Within DFT-r2SCAN, an In atom (neighbours O at 2.05, 2.11, 2.13, 2.25 and 2.26 Å; nearest metal Ga at 3.01 Å; 5.11 Å from the defect) at an O vacancy with one H 3.7 Å away (charge 0; as H on metal; the missing O was bonded to 3 Ga; the metals nearest to the vacant site are Ga at 1.8 Å, Ga at 1.9 Å, In at 2.7 Å, Ga at 2.9 Å and Ga at 3.8 Å) in amorphous In-Ga oxide (In:Ga = 1:2) (remark: a learned potential made the glass; this form is never the stable one in HSE06) is found to have a s-orbital spin population in the atom's PAW sphere of 0.003 electrons, a np↑ − np↓ within the atomic PAW sphere of 0.001 electrons and a spin-up minus spin-down d occupation in the atom's PAW sphere of 0.000 electrons.
the gas-phase silylation Ti(CH3)Cl3 + Si2Cl6 → Ti(SiCl3)(CH3)Cl2 + SiCl4 was studied in PBE0-D3(BJ)//ωB97X-D3(BJ) (remark: not checked against measurements), where its ΔH‡(298 K) relative to separated reactants on the singlet surface equals 200.1 kJ mol⁻¹.
oxygen interstitial near the heterointerface of an amorphous Al2O3 film on amorphous InGa3Zn2O8 (2.2 Å into the amorphous InGa3Zn2O8 from interface 1, bonded to 1 Al + 1 In + 1 Zn at charge +2, bonded to 2 Al + 1 Ga + 1 Zn at charge -2, Fermi level at the VBM of amorphous InGa3Zn2O8, against O2 molecules) was studied in DFT-HSE06 (remark: one site in one model; includes a wider rearrangement of the stack; not converged with the cell's size; not checked against measurements), where its defect formation energy in charge state 0 equals 0.66 eV.
a single Zn atom adsorbed on monolayer 1T-PtS2 was studied in transition-state theory on rev-vdW-DF2 with r2SCAN+rVV10's prefactor (remark: the same calculation in r2SCAN+rVV10 missed its lab check on barriers; only a scale, as the barrier is under 3 kT), where its hop frequency per pathway in the easiest direction at 25 °C equals 1.9e+12 s⁻¹, its hop frequency per pathway in the easiest direction at 100 °C equals 2.5e+12 s⁻¹, its hop frequency per pathway in the easiest direction at 250 °C equals 3.6e+12 s⁻¹ and its hop frequency per pathway in the easiest direction at 400 °C equals 4.3e+12 s⁻¹.